Simulation summary

A (110) slab of Co3 Fe2 Ni1 (Pmm2, #25) (8.1 Å slab) was studied in MEAM (force field), where its surface energy γ equals 1.97 J/m².
Pt1 S8 Sn2 V1 (P2, #3) was studied in PBE+D3(BJ) (remark: doubtful: the cell's symmetry or starting geometry may have kept it from a lower structure), where its average nearest-neighbour interatomic distance equals 2.410 Å and its mean interlayer spacing ⟨d⟩ equals 5.393 Å.